Calculated properties

1. a-InGaZnO4 at a low density of 4.75 g/cm³, O atom (neighbours Zn at 1.86 Å (which has 3 O), Ga at 1.93 Å (4 O), Ga at 1.98 Å (5 O); 3.73 Å from the defect) at an O vacancy (charge +2; the missing O was bonded to 2 In and 1 Zn; nearest metals In at 2.5 Å, Zn at 2.6 Å, In at 2.7 Å, Ga at 3.3 Å and Ga at 3.6 Å): LAK ΔSCF on r2SCAN geometries (remark: not checked against measurements; a learned potential made the glass; the structure isn't a minimum in HSE06; includes a lasting rearrangement of the glass; without the cell's charged background, about 0.2 eV higher per unit of positive charge) ΔBE(O 1s) relative to the O mean in the defect-free film 0.70 eV